Computed values

With optB88-vdW, we obtain for MgCu2ZrC2 (magnesium copper zirconium carbide) (P4/mmm, No. 123) a DOS within ~0.4 eV of EF of 0.474 states/eV per atom.
Calculations on Pb3CdSn2TeSe5 (Cmmm, No. 65) with DFT-PBEsol yield a DOS within ~0.4 eV of EF of 0.091 states/eV per atom.
With DFT (LDA), we obtain for K2WCl6 (dipotassium hexachlorotungstate) (Fm-3m, No. 225) a DOS within ~0.4 eV of EF of 0.701 states/eV per atom.
With DFT-PBE, we obtain for Si7C (P-43m, No. 215) a DOS within ~0.4 eV of EF of 0.077 states/eV per atom.
With DFT-PBE, we obtain for a platinum atom occupying a cobalt lattice site in Mo-Co-Al compound MoCoAl10 (R-3, No. 148) (1 in 4) a DOS within ~0.4 eV of EF of 0.463 states/eV per atom.
Calculations on a neutral Si vacancy (next to 6 Hf and 2 Si) in C49 HfSi2 (Cmcm) (30-atom cell) with optB88-vdW yield a DOS within ~0.4 eV of EF of 0.241 states/eV per atom.
With DFT-PBEsol, we obtain for Hf substituting for Zr in ZrCo2 (Fd-3m) (25% Hf) a DOS within ~0.4 eV of EF of 1.249 states/eV per atom.
Calculations on a neutral germanium-site vacancy (next to 3 Co and 6 Ti) in Ti3Co3Ge2Si (P3, No. 143) (27-atom cell) with AM05 yield a DOS within ~0.4 eV of EF of 0.702 states/eV per atom.
Calculations on a vanadium atom occupying a titanium lattice site (site 1 of 3) in Ti3HfCN3 (R3m, No. 160) (under +4.5% of biaxial strain in the (0001) plane, 1 in 12) with DFT-r2SCAN yield a DOS within ~0.4 eV of EF of 0.346 states/eV per atom, a DOS spin polarization near EF of -2.74 %, a net spin magnetisation per cell of 1.306 Bohr magnetons and a highest spin moment of any atom of 1.599 Bohr magnetons.
With DFT-PBE, we obtain for Ti3InO6 (titanium indium oxide) (R3, No. 146) a DOS within ~0.4 eV of EF of 0.564 states/eV per atom, a DOS spin polarization near EF of 65.68 % and an alloy formation enthalpy from the R-3c parent compounds In2O3 and Ti2O3 of 91.49 meV atom⁻¹.
Calculations on 1T'-molybdenum(IV) telluride with PBE+D3(BJ) yield a DOS within ~0.4 eV of EF of 0.361 states/eV per atom.
Calculations on a nickel atom occupying a cobalt lattice site in Ir-Co-Cu-Al compound IrCoCu2Al4 (Cmm2, No. 35) (1 in 4) with vdW-DF-C09 yield a DOS within ~0.4 eV of EF of 0.174 states/eV per atom.